Simulation summary

According to r2SCAN+rVV10, OSeSr₂ [No. 129] has a mean Bader charge on strontium atoms of 1.52 e, a mean Bader charge on oxygen atoms of -1.51 e and a mean Bader charge on selenium atoms of -1.53 e.
According to r2SCAN+rVV10, Ac₂IrTe [No. 166] has a main component Vzz of the EFG tensor at Ac of -7.19 ×10²¹ V/m², a ηQ(Ac) of 0.00, a main component Vzz of the EFG tensor at Te of 8.09 ×10²¹ V/m² and a ηQ(Te) of 0.00.
At the r2SCAN+rVV10 level, C₁₀H₄O₉Sr₂ [No. 15] shows an electron band mass of 4.60 mₑ.
At the DFT (r2SCAN) level, Cd₂Sb₂O₇ (cadmium pyroantimonate) [No. 74] shows an elastic tensor component C11 of 324 GPa, an elastic tensor component C12 of 123 GPa, an elastic tensor component C13 of 109 GPa, an elastic tensor component C22 of 293 GPa, an elastic tensor component C23 of 117 GPa and an elastic tensor component C33 of 246 GPa.
At the DFT (r2SCAN) level, EuHg [No. 221] shows an unscreened Drude plasma energy of 4.22 eV, a lowest bulk plasmon energy of 6.41 eV, a quasi-static Q_LSPR (−ε1/ε2) at 633 nm of 0.46, a solar absorptivity of the opaque material of 37 %, a daylight transmittance of a 10 nm film of 34 % and a mean imaginary dielectric constant ε₂ due to interband transitions at wavelengths of 800 to 2500 nm of 37.
According to DFT (r2SCAN), Cu₃Ta₄ [No. 191] has an unscreened Drude plasma energy of 4.12 eV, a minimum principal-axis bare plasma energy ħω_p,min of 3.56 eV, a quasi-static Q_LSPR (−ε1/ε2) at 633 nm of 0.11, a solar absorptivity of the opaque material of 34 %, a daylight transmittance of a 10 nm film of 23 % and a mean imaginary dielectric constant ε₂ due to interband transitions at wavelengths of 800 to 2500 nm of 60.
According to DFT (r2SCAN), Rb₂TeO₃ (rubidium tellurite) [No. 12] has a nearest-neighbour Te–O distance of 1.85 angstrom and a nearest-neighbour Rb–O distance of 2.78 angstrom.
At the hybrid DFT (HSE06) level, GdSc₂Se₄ [No. 10] shows a calculated band-gap energy of 0.00 eV.